First-principles data

Cu4 Pd1 Sc5 (P4/mmm) was studied in r2SCAN, where its bare conduction-electron plasma energy Ep equals 5.06 eV, its lowest of the three principal unscreened plasma energies equals 4.16 eV, its energy of the lowest plasmon mode equals 12.71 eV, its quasi-static Q_LSPR (−ε1/ε2) at 633 nm equals 0.53, its solar absorptance of an opaque sample equals 39 % and its daylight transmission at 10 nm thickness equals 55 %. Ag1 Au2 Ca4 Pd1 (R-3m) was studied in r2SCAN, where its bare conduction-electron plasma energy Ep equals 5.73 eV, its lowest of the three principal unscreened plasma energies equals 5.59 eV, its energy of the lowest plasmon mode equals 7.33 eV, its quasi-static Q_LSPR (−ε1/ε2) at 633 nm equals 0.81, its solar absorptance of an opaque sample equals 32 % and its daylight transmission at 10 nm thickness equals 43 %. MgPtO2 (Cmmm) was studied in r2SCAN, where its bare conduction-electron plasma energy Ep equals 4.87 eV, its lowest of the three principal unscreened plasma energies equals 0.50 eV, its energy of the lowest plasmon mode equals 4.18 eV, its optical transparency window width ΔE above the plasmon equals 0.59 eV, its quasi-static Q_LSPR (−ε1/ε2) at 633 nm equals 0.85 and its solar absorptance of an opaque sample equals 44 %. Within r2SCAN, Mg2Ni3Si5 (Cmc21) is found to have a bare conduction-electron plasma energy Ep of 3.93 eV, a lowest of the three principal unscreened plasma energies of 2.32 eV, an energy of the lowest plasmon mode of 18.93 eV, a solar absorptance of an opaque sample of 41 %, a daylight transmission at 10 nm thickness of 21 % and a hyperbolic bandwidth of 0.00 eV.